[HSE06 on r2SCAN geometries] amorphous In-Ga oxide (In:Ga = 1:5), O atom (bonded to 3 Ga; 3.29 Å from the defect) at interstitial H (charge -1; as H on metal; nearest metals Ga at 1.5 Å, In at 2.5 Å, Ga at 2.8 Å, Ga at 2.9 Å and Ga at 3.2 Å) (remark: such values missed their lab check; a learned potential made the glass; usually not the lowest form at this charge): nuclear quadrupole coupling constant C_Q of ¹⁷O = 4.62 MHz
[r2SCAN with semicore states] amorphous Ga-Zn-O with Ga:Zn = 1:1, O atom (bonded to 1 Ga and 3 Zn at 1.88 to 2.27 Å), pristine structure from quench run 5 (remark: such values missed their lab check; a learned potential made the glass): nuclear quadrupole coupling constant C_Q of ¹⁷O = -3.76 MHz